[r2SCAN+rVV10//rev-vdW-DF2] reaction Ru(PhEt)(chd)* → Ru(cyclo[CH2CHCHCHCHCH])(PhEt)* + H* on Ru(10-15) precovered with 5.9 CO per nm², 1.69 nm² cell, PhEt: ethylbenzene, chd: 1,3-cyclohexadiene (remark: the same calculation in rev-vdW-DF2 missed its lab check on clean surfaces' barriers; a bond is so stretched that an adsorbate may be little more than its pieces; an adsorbate's ring lies on the surface, and has nearly left its metal): activation barrier from the adsorbed reactant = 0.38 eV
[optB88-vdW//rev-vdW-DF2] reaction Al(CH₃)₃* → Al(CH₃)₂* + CH₃* on Rh(111) precovered with 1.9 acac per nm², 1.57 nm² cell, acac: acetylacetonate (remark: the same calculation in rev-vdW-DF2 missed its lab check on clean surfaces' barriers; an adsorbed state may be short-lived): activation barrier from the adsorbed reactant = 0.06 eV